Computed values

Calculations on the aqueous cleavage of the Si-C bond of SiF3-CH2Si(OH)3 (a cluster model of SiC or SiCO) by F⁻ (3 further explicit waters, etchant at 1 mol/L, associative path) with r2SCAN-D4/SMD//B3LYP-D4 (remark: this method missed its lab check; the change with temperature is unreliable) yield a common logarithm of the transition-state theory (TST) rate per bond per second in 1 molar etchant at 80 °C of -3.3.
Calculations on the aqueous cleavage of the Zn-O bond of Zn(OH)(H2O)2-OSn(OH)3 (a cluster model of an oxide of In, Ga, Zn or Sn, such as IGZO or ITO) by HF with H3O⁺ (3 further explicit waters, etchant at 1 mol/L, its parts already together, a path on which the metal first binds the new group) with PBE0-D3(BJ)/SMD//B3LYP-D4 (remark: this method missed its lab check; the change with temperature is unreliable; the metal has fewer neighbors than in many solids, so may react far more easily than its film; the metal may hold too few waters; ωB97M-V's barriers on metals are below measured ones; forms with a further bridge, which can be much lower, were left out) yield a log₁₀(k$_{TST}$/s⁻¹) per bond (80 °C, [preassociated etchant] = 1 M) of 8.3.
Calculations on the aqueous cleavage of the Ge-O bond of Ge(GeH3)2(OH)-OGeH3 (a cluster model of germanium's native oxide) by HF (3 further explicit waters, etchant at 1 mol/L, associative path) with r2SCAN-D4/SMD//B3LYP-D4 (remark: this method missed its lab check; the change with temperature is unreliable) yield a common logarithm of the transition-state theory (TST) rate per bond per second in 1 molar etchant at 80 °C of 4.8.
With DLPNO-CCSD(T)/CBS//B3LYP-D4 plus ωB97M-V/SMD solvation, we obtain for the aqueous cleavage of the Si-Si bond of SiH2(SiH3)-SiH3 (a cluster model of silicon) by OH⁻ (1 further explicit water, etchant at 1 mol/L, associative path) (remark: this method missed its lab check; the change with temperature is unreliable; the vibrations don't confirm a saddle; with so few waters the barrier may be far off) a common logarithm of the transition-state theory (TST) rate per bond per second in 1 molar etchant at 80 °C of 6.0.
With r2SCAN-D4/SMD//B3LYP-D4, we obtain for the aqueous cleavage of the Si-N bond of SiF2-NH in the ring SiF2NH(SiH2NH)3 (a cluster model of silicon nitride) by F⁻ (3 further explicit waters, etchant at 1 mol/L, associative path) (remark: this method missed its lab check; the change with temperature is unreliable; ωB97M-V's Si-N barriers are far below those from measured etch rates) a common logarithm of the transition-state theory (TST) rate per bond per second in 1 molar etchant at 80 °C of 3.5.
Calculations on the breaking of the Sc-O bond in a cluster model of Sc$_{2}$O$_{3}$, Sc(OH)F(H$_{2}$O)-OSc(OH)$_{2}$(H$_{2}$O), on reaction with HF$_{2}$⁻ in the aqueous phase (3 further explicit waters, etchant at 1 mol/L, a path on which the metal first binds the new group) with ωB97M-V/SMD//B3LYP-D4 (remark: this method missed its lab check; the change with temperature is unreliable; the metal has fewer neighbors than in many solids, so may react far more easily than its film; the metal may hold too few waters; ωB97M-V's barriers on metals are below measured ones; forms with a further bridge, which can be much lower, were left out) yield a common logarithm of the transition-state theory (TST) rate per bond per second in 1 molar etchant at 80 °C of 5.0.
With r2SCAN-D4/SMD//B3LYP-D4, we obtain for the aqueous cleavage of the Si-O bond of Si(OSiH3)2(CH3)-OSiH3 (a cluster model of a low-k organosilicate) by HF with H3O⁺ (3 further explicit waters, etchant at 1 mol/L, its parts already together, associative path) (remark: this method missed its lab check; the change with temperature is unreliable) a log₁₀(k$_{TST}$/s⁻¹) per bond (80 °C, [preassociated etchant] = 1 M) of -1.3.
Calculations on B-O bond cleavage in B(OH)$_{2}$-OSi(OH)$_{3}$ (a borosilicate glass cluster model) by F⁻ in aqueous solution (no further explicit waters, etchant at 1 mol/L, associative path) with r2SCAN-D4/SMD//B3LYP-D4 (remark: this method missed its lab check; the change with temperature is unreliable; with so few waters the barrier may be far off) yield a common logarithm of the transition-state theory (TST) rate per bond per second in 1 molar etchant at 80 °C of 1.0.
With PBE0-D3(BJ)/SMD//B3LYP-D4, we obtain for the aqueous cleavage of the Si-Si bond of SiH3-SiH3 (a cluster model of silicon) by HF2⁻ (no further explicit waters, etchant at 1 mol/L, associative path) (remark: this method missed its lab check; the change with temperature is unreliable; B3LYP-D4 and ωB97M-V disagree, so the saddle may be misplaced; with so few waters the barrier may be far off) a common logarithm of the transition-state theory (TST) rate per bond per second in 1 molar etchant at 80 °C of 0.9.
With PBE0-D3(BJ)/SMD//B3LYP-D4, we obtain for wet-chemical oxidation of the Si-Si bond in the SiGe model cluster Si(OH)$_{3}$-Si(SiH$_{3}$)(GeH$_{3}$)$_{2}$ by aqueous peracetic acid (3 further explicit waters, etchant at 1 mol/L, multistep oxidation) (remark: this method missed its lab check; the change with temperature is unreliable) a common logarithm of the transition-state theory (TST) rate per bond per second in 1 molar etchant at 80 °C of 0.0.
Calculations on the Si-Br cleavage reaction between the HF$_{2}$⁻ anion and halogen-etched silicon in aqueous media (cluster model: SiH$_{2}$(SiH$_{3}$)-Br) (3 further explicit waters, etchant at 1 mol/L, associative path) with PBE0-D3(BJ)/SMD//B3LYP-D4 (remark: this method missed its lab check; the change with temperature is unreliable; rough, as its top isn't a saddle) yield a common logarithm of the transition-state theory (TST) rate per bond per second in 1 molar etchant at 80 °C of 7.1.
Calculations on aqueous-phase Si–O bond breaking by OH⁻ in the Si(OH)$_{3}$-OC$_{2}$H$_{5}$ cluster modelling deposited SiO$_{2}$ (3 further explicit waters, etchant at 1 mol/L, associative path) with ωB97M-V/C-PCM//B3LYP-D4 (remark: this method missed its lab check; the change with temperature is unreliable) yield a common logarithm of the transition-state theory (TST) rate per bond per second in 1 molar etchant at 80 °C of 5.6.
With PBE0-D3(BJ)/SMD//B3LYP-D4, we obtain for the 2HF-mediated cleavage of the Si–N bond in the SiO_xN_y cluster Si(OSiH$_{3}$)$_{2}$(NH$_{2}$)–NHSiH$_{3}$ in aqueous solution (3 further explicit waters, etchant at 1 mol/L, its parts already together, associative path) (remark: this method missed its lab check; the change with temperature is unreliable; probably overstates the barrier, as another protonated group would leave first; rough, as its top isn't a saddle; ωB97M-V's Si-N barriers are far below those from measured etch rates) a log₁₀(k$_{TST}$/s⁻¹) per bond (80 °C, [preassociated etchant] = 1 M) of 9.1.
Calculations on the Cd(OH)(H$_{2}$O)$_{2}$-SH + Br$_{2}$ reaction in water (Cd–S bond oxidation, cluster model of CdS) (3 further explicit waters, etchant at 1 mol/L, multistep oxidation) with r2SCAN-D4/SMD//B3LYP-D4 (remark: this method missed its lab check; the change with temperature is unreliable; the metal has fewer neighbors than in many solids, so may react far more easily than its film; the metal may hold too few waters; ωB97M-V's barriers on metals are below measured ones) yield a common logarithm of the transition-state theory (TST) rate per bond per second in 1 molar etchant at 80 °C of 6.9.
With LC-ωPBE-D3(BJ)/SMD//B3LYP-D4, we obtain for the oxidation of the Si–Ge bond in SiH$_{2}$(OH)-GeH$_{3}$ (a cluster model of SiGe) by aqueous H$_{2}$O$_{2}$ in the presence of F⁻ (3 further explicit waters, etchant at 1 mol/L, its parts already together, multistep oxidation) (remark: this method missed its lab check; the change with temperature is unreliable; ωB97M-V's barriers for Ge and SiGe are far above those from measured etch rates) a log₁₀(k$_{TST}$/s⁻¹) per bond (80 °C, [preassociated etchant] = 1 M) of -2.1.
Calculations on the wet-etch reaction in which aqueous HF$_{2}$⁻ breaks the Ge-Ge bond of germanium modeled as a Ge(OH)$_{2}$F-GeH$_{3}$ cluster (3 further explicit waters, etchant at 1 mol/L, associative path) with r2SCAN-D4/SMD//B3LYP-D4 (remark: this method missed its lab check; the change with temperature is unreliable; B3LYP-D4 and ωB97M-V disagree, so the saddle may be misplaced; ωB97M-V's barriers for Ge and SiGe are far above those from measured etch rates) yield a common logarithm of the transition-state theory (TST) rate per bond per second in 1 molar etchant at 80 °C of -6.2.